At the r2SCAN+D3(BJ) level, a 2D slab of Bi2PoSe2 (R3m) (1 layer) shows a hole mass (harmonic mean over directions) of 0.438 m_e. According to GGA-PBEsol, InAl5PAs5 (R3) has a hole mass (harmonic mean over directions) of 0.267 m_e and an energy of mixing from In6PAs5 and Al6PAs5 in the R3 structure of 4.877 meV/atom. At the r2SCAN+rVV10 level, HgZn4STe4 (R3m) (remark: doubtful: the gap is so narrow that the bands may be inverted) shows a hole mass (harmonic mean over directions) of 0.162 m_e. At the BLYP level, AuAgRb2Cs2P2 (C2) shows a hole mass (harmonic mean over directions) of 1.538 m_e and an energy of mixing from CsRbAuP and CsRbAgP in the Ama2 structure of 0.427 meV/atom. According to r²SCAN, Rb5AgAs2 (R-3m) has a hole mass (harmonic mean over directions) of 1.253 m_e. At the DFT-LDA level, VAu3Se4 (P-43m) shows a hole mass (harmonic mean over directions) of 0.422 m_e. According to r²SCAN, Hf2Cu4Se5S (Pm) has a hole mass (harmonic mean over directions) of 0.432 m_e, a median energy of the optical transitions of 3.767 eV and an energy of mixing from Cu2HfS3 and Cu2HfSe3 in the P21/m structure of 0.906 meV/atom. According to DFT-LDA, arsenic selenide (P-3m1) (remark: doubtful: the gap is so narrow that the bands may be inverted) has a hole mass (harmonic mean over directions) of 0.280 m_e. At the r²SCAN level, Tl2MnCl2Br4 (I4/mmm) (remark: doubtful) shows a hole mass (harmonic mean over directions) of 1.062 m_e. According to HSE, Mg2CdHgSe4 (Cm) has a hole mass (harmonic mean over directions) of 0.404 m_e and an energy of mixing from MgCdSe2 and MgHgSe2 in the Cm structure of 0.402 meV/atom. At the rev-vdW-DF2 level, InSiS3 (P-31m) shows a hole mass (harmonic mean over directions) of 1.399 m_e, a shear modulus (Hill average) of 19.34 GPa, a Young's modulus (Hill average) of 48.92 GPa, an elastic constant C11 of 116.8 GPa, an elastic constant C12 of 35.69 GPa and an elastic constant C13 of 9.21 GPa. At the TPSS level, Ca4GeS5 (I4) shows a hole mass (harmonic mean over directions) of 0.675 m_e.